Calculated properties

FePdAgAu (P4mm) by DFT (r2SCAN) -> field gradient Vzz (Fe) 5.13 ×10²¹ V/m², field gradient's asymmetry (Fe) 0.00, field gradient Vzz (Pd) 4.19 ×10²¹ V/m², field gradient's asymmetry (Pd) 0.00, quadrupole coupling size (Pd) 66.8 MHz, highest NQR line (Pd) 20.0 MHz